According to HLE17, CdCu$_{2}$S$_{4}$Sn (No. 5) has a calculated energy gap of 0.82 eV. Measurements on CdCu2S4Sn (stannite, I-42m) find a band gap of 1.29 eV (direct). According to r2SCAN, Pt2Pd7 (P-31m) has a calculated energy gap of 0.00 eV. According to HSE06, CoLuO$_{3}$ perovskite (100) (No. 62) (film 10.8 angstroms in thickness) has a calculated energy gap of 2.77 eV. According to HSE06, C$_{6}$Mo$_{2}$Ti$_{3}$W (100) (No. 12) (film 9.2 angstroms in thickness) has a calculated energy gap of 0.00 eV. At the HSE12s level, CHf$_{4}$N$_{3}$ (110) (No. 123) (film 4.5 angstroms in thickness) shows a calculated energy gap of 0.00 eV. At the GW (G0W0@HSE06) level, F$_{9}$Ga$_{2}$Sc (No. 164) shows a calculated energy gap of 10.89 eV. At the HISS level, CuFePt (110) (No. 44) (film 8.6 angstroms in thickness) shows a calculated energy gap of 0.00 eV. According to DD-r²SCANH, AgCuMnS$_{4}$Si (No. 82) has a calculated energy gap of 2.63 eV.